Computed values

Cu2HgSiTe3S in Cm by r2SCAN+rVV10 -> ρ_calc 6.34 g/cm³, energy above the convex hull of competing phases 45 meV/atom, cohesive energy (E_coh) 3.25 eV/atom
VSCl in C2/m by r2SCAN+U+rVV10 -> ρ_calc 3.25 g/cm³